Calculations on a surface Si atom (bonded to 3 Si, and to O of the adsorbate; 0.4 Å below the adsorbate-free surface's top heavy atom) beside intact adsorbed acetic acid on Si(100)-p(2×2) (clean, buckled dimers) (coverage 0.85 per nm²) with r2SCAN ΔSCF on r2SCAN+rVV10 geometries yield a Si 2p3/2 binding energy (referenced to the vacuum level of the adsorbate-free surface, calibrated to one measured line) of 104.66 eV, a silicon 2p3/2 core-electron binding energy shift (ΔCEBE) from the same level in the substrate of 0.41 eV, a Si 2p3/2 initial-state shift vs. the substrate line of 0.18 eV and a ΔBE_final(Si 2p3/2) vs. substrate peak of 0.23 eV. With r²SCAN, we obtain for an O atom (neighbours Ga at 1.84 Å (which has 4 O), In at 2.06 Å (4 O), In at 2.22 Å (6 O); 2.46 Å from the defect) at an O vacancy (charge +2; the missing O was bonded to 2 In and 1 Ga; nearest metals Ga at 2.1 Å, In at 2.5 Å, In at 2.5 Å, Ga at 2.6 Å and Ga at 3.3 Å) in amorphous InGaZnO4 (remark: not checked against measurements; a learned potential made the glass; without the cell's charged background, about 0.2 eV higher per unit of positive charge; with the core hole its sign may differ) an initial-state O 1s core-level shift (CLS) from the mean O binding energy in the defect-free film of 0.33 eV and an initial-state ΔBE(O 1s) vs. the same atom without the defect of 0.60 eV. Calculations on the reaction OH* + MeSO3H → O3SMe* + H2O (surface group's replacement) on amorphous SiO2 with 4.1 OH per nm² (1.45 nm² cell) with transition-state theory on rev-vdW-DF2//r2SCAN+rVV10 (remark: not checked against measurements; one patch of a glass that a learned potential made) yield a log10 of the rate constant in s⁻¹ from the adsorbed state at 400 °C of 4.7. With r²SCAN, we obtain for an O atom (neighbours Ga at 1.84 Å (which has 4 O), Ga at 1.86 Å (4 O), In at 2.12 Å (6 O)) in amorphous In-Ga-Zn oxide (In:Ga:Zn = 4:2:3) (defect-free, quenched sample 5) (remark: not checked against measurements; a learned potential made the glass) an initial-state O 1s core-level shift (CLS) from the mean O binding energy in the defect-free film of 0.00 eV.